Calculated properties

[Boltzmann equation in r2SCAN] ZnMgSi2N4 (space group No. 4), temperature: 300, grain: 20: orientation-averaged phonon thermal conductivity at 300 K from r²SCAN Boltzmann transport calculations = 38.08 W/(m K), κ_lat along the lowest-conductivity axis (T = 300 K, BTE, r²SCAN) = 36.02 W/(m K), ratio of κL in the most conductive direction to that in the least conductive at 300 K (Boltzmann transport, r²SCAN) = 1.12, mean relative phonon linewidth at 300 K (BTE, r2SCAN) = 0.59 %, fractional contribution of intermode tunnelling to κph at T = 300 K from the phonon Boltzmann equation in r2SCAN = 0.62 %, average lattice thermal conductivity at 300 K for a grain size of 20 nm (r2SCAN) = 5.3 W/(m K)
[r2SCAN] AlAsO4 (aluminum arsenate) (space group No. 2): formation enthalpy = -2.14 eV atom⁻¹ [observed: AlAsO4 (P3121): formation enthalpy -1431.1 kJ/mol (298.15 K)]
[r2SCAN] GaBeNi2 (space group No. 225): mass per unit volume = 7.78 g/cm^3, formation energy with respect to competing phases = 60 meV/atom, cohesive energy = 4.36 eV atom⁻¹, density of states at the Fermi energy = 0.51 per eV per atom
[Boltzmann equation in r2SCAN+rVV10] Nb2MgCu4Te8 (space group No. 121): fractional contribution of intermode tunnelling to κph at T = 300 K from the phonon Boltzmann equation in r2SCAN = 1.66 %, ratio of κL in the most conductive direction to that in the least conductive at 300 K (Boltzmann transport, r²SCAN) = 4.08, κ_lat along the lowest-conductivity axis (T = 300 K, BTE, r²SCAN) = 1.08 W/(m K), mean relative phonon linewidth at 300 K (BTE, r2SCAN) = 1.35 %, orientation-averaged phonon thermal conductivity at 300 K from r²SCAN Boltzmann transport calculations = 3.29 W/(m K)